Computed values

[r²SCAN on r²SCAN+rVV10 geometries] amorphous Al2O3 surface with OH at an areal density of 7.2 nm⁻², N atom (in C11H24N3Zr; bonded to H, 2 C and Zr; donating an H bond to O) of reacted ZrCp(NMe2)3 (turned into C11H24N3Zr (with H from the slab, on O)), surface coverage 0.45 nm⁻² (remark: one small patch, and a learned potential made the glass; the surface is metastable, as it has a lower form; other products may be lower): Bader charge on N in the ground state = -1.23 e, N Bader charge (core-hole state, incl. hole charge) = -1.22 e, extra electrons in the adsorbate's Bader volumes with the core hole relative to the ground state (overestimate of charge transfer) = 0.10
[rev-vdW-DF2//r²SCAN+rVV10] fluorinated anatase TiO2(101), with 5.2 terminal F and 5.2 bridging F per nm², etch step *TiF2 + HCl(g) → *TiF2-Cl + H (on 1 O) (HCl splitting its H-Cl bond), 1.16 nm² cell (remark: not checked against measurements): initial-state adsorption energy Ead (negative for binding) = -0.16 eV, product energy relative to the separated reactants = 1.05 eV, reaction energy of the same dissociation, from separated reactants to the lowest product found (bonding may differ from the equation) = 0.83 eV